Simulation summary

* C6H20BGaO [#2]: r2SCAN+rVV10 electron effective mass m_e* at 5° to [101] 0.67 mₑ, electron effective mass m_e* at 20° to [11−1] 1.3 mₑ, electron effective mass m_e* at 27° to [1−1−1] 1.4 mₑ